r2SCAN+rVV10 gives a surface Mo atom (bonded to H and 10 Mo, and to C of the adsorbate; level with the adsorbate-free surface's top heavy atom; one of 2 alike) beside intact adsorbed RuCp2 on bare Mo(110) slab (adsorbed at an areal density of 0.89/nm²) (remark: partly dissociated, with a bond stretched by over 18%) a d_Mo-H of 2.12 Å, a minimum bond distance r_min(Mo–Mo) of 2.61 Å, a max. Mo-Mo bond distance of 3.24 Å and a length of the Mo-C bond to the adsorbed species of 2.37 Å.